## one Se atom on free-standing graphene with a four-atom hole (one C and its three neighbours)
r²SCAN+rVV10 results
remark: r2SCAN+rVV10 missed the one such barrier measured; bonds of the sheet break open
energy at the permeation saddle point (free-atom limit taken as zero): -3.34 eV

## single B atom on a freestanding 1H-WS₂ monolayer with one S vacancy in the top surface
rev-vdW-DF2 on r²SCAN+rVV10 geometries results
remark: r2SCAN+rVV10 missed the one such barrier measured; bonds of the sheet break open; partly strain, at r2SCAN+rVV10's lattice constant
energy at the permeation saddle point (free-atom limit taken as zero): -2.16 eV
relative energy of the penetration transition state, pristine-sheet adatom reference: -0.12 eV

## one Br atom on free-standing monolayer h-BN with a six-atom hole (one ring) whose 6 rim atoms each carry one H
r²SCAN+rVV10 results
remark: r2SCAN+rVV10 missed the one such barrier measured
energy at the permeation saddle point (free-atom limit taken as zero): 0.79 eV
saddle-point energy for passage through the sheet, referenced to ½ Br₂: 1.94 eV
relative energy of the penetration transition state, pristine-sheet adatom reference: 1.31 eV

## one Se atom on free-standing monolayer h-BN with a four-atom hole (one N and its three neighbours) whose 6 rim atoms are replaced by O
rev-vdW-DF2 on r²SCAN+rVV10 geometries results
remark: r2SCAN+rVV10 missed the one such barrier measured; partly strain, at r2SCAN+rVV10's lattice constant
energy at the permeation saddle point (free-atom limit taken as zero): 1.03 eV
relative energy of the penetration transition state, pristine-sheet adatom reference: 1.70 eV